Calculated properties

| Crystal | Space group | System | Functional | Volume [Å³ per atom] |
|---|---|---|---|---|
| Co2Mn5O12Sb | C2/m | - | PBE+U | 10.4 |
| HfO6Si2 | C222 | - | PET-OMat-S (machine-learned potential) | 17.2 |
| AlN5Sc4 | R-3m | +2% biaxial strain parallel to (0001) | PBE | 11.2 |
| CsH2O3PTe | Cm | - | PBEsol | 18.9 |
| AlAs3Ga3Sb | Pmm2 | - | LDA | 23.5 |
| Co2GeNi2Si | P-6m2 | - | MACE-MPA-0 (machine-learned potential) | 11.2 |
| HfSi4Ti3 | Pm | ordered, space group Pm, 30% unlike pairs | PBEsol | 15.1 |
| FeGeHf | P-62m | - | PBE | 15.4 |